RbAlBiH [P3m1] by HSE06 → unit-cell parameter a 4.516 Å, lattice constant c 6.420 Å, ρ 4.723 g cm⁻³, average distance from each atom to its closest neighbor 2.217 Å, mean nearest-neighbour distance of Al 1.652 Å
Ca9Ag18Cd2Ga16 [I4mm], short dopant–dopant distance by r2SCAN → unit-cell parameter a 13.20 Å, lattice constant c 10.78 Å, minimum distance between the two cadmium atoms 2.728 Å
CaZnHf2N4 [Cmcm], Li substitutional on Zn, site fraction 1/4 by r2SCAN → unit-cell parameter a 3.259 Å, cell length b 10.83 Å, lattice constant c 11.19 Å, average distance from the dopant site to its 4 nearest neighbors 1.914 Å, change in average atomic volume -1.247 %
L12 Fe3Pt [Pm-3m], Cr substitutional on Fe, site fraction 1/24 by PBEsol (remark: doubtful) → unit-cell parameter a 3.667 Å, average distance from the dopant site to its 12 nearest neighbors 2.570 Å, change in average atomic volume -0.487 %
Nb3S4 [P63/m], Al substitutional on Nb, site fraction 1/12 by r2SCAN → unit-cell parameter a 9.626 Å, lattice constant c 3.412 Å, average distance from the dopant site to its 8 nearest neighbors 2.660 Å, change in average atomic volume 1.091 %
CdSnF6 [P4/mmm] by r2SCAN → unit-cell parameter a 4.182 Å, lattice constant c 8.785 Å, ρ 3.730 g cm⁻³, average distance from each atom to its closest neighbor 2.020 Å, average distance d_avg from Cd to the 6 nearest atoms 2.225 Å
Rh2InSi [P4/mmm], Ag substitutional on In, site fraction 1/8 by r2SCAN → unit-cell parameter a 2.889 Å, lattice constant c 6.982 Å, average distance from the dopant site to its 12 nearest neighbors 2.895 Å, change in average atomic volume -0.587 %
rock-salt yttrium nitride, Ir substitutional on Y, site fraction 1/16 by r2SCAN → unit-cell parameter a 4.851 Å, average distance from the dopant site to its 6 nearest neighbors 2.388 Å, change in average atomic volume -2.752 %
Ti4Fe3Pd [P4/mmm], Ru substitutional on Fe (site 1 of 3), site fraction 1/12 by r2SCAN (remark: doubtful) → unit-cell parameter a 4.297 Å, lattice constant c 6.107 Å, average distance from the dopant site to its 8 nearest neighbors 2.625 Å, change in average atomic volume 0.537 %
AgCuCdSiTe4 [I-4], Ga substitutional on Si, site fraction 1/5 by r2SCAN → unit-cell parameter a 6.264 Å, lattice constant c 12.13 Å, average distance from the dopant site to its 4 nearest neighbors 2.631 Å, change in average atomic volume 0.220 %
CaF2-type nickel disilicide, Rh substitutional on Ni, site fraction 1/8 by r2SCAN → unit-cell parameter a 5.416 Å, average distance from the dopant site to its 8 nearest neighbors 2.394 Å, change in average atomic volume 1.492 %
LaYS2 [R-3m] by r2SCAN → unit-cell parameter a 3.997 Å, lattice constant c 20.14 Å